DFT results

Sb6AlP4As3 (R3m) by MACE-MPA-0 (machine-learned potential) => cell volume per atom 32.2 A^3/atom
Cs2 Ge1 I6 Pb1 (No. 123), at p = 6 GPa by DFT-PBE => cell volume per atom 38.5 A^3/atom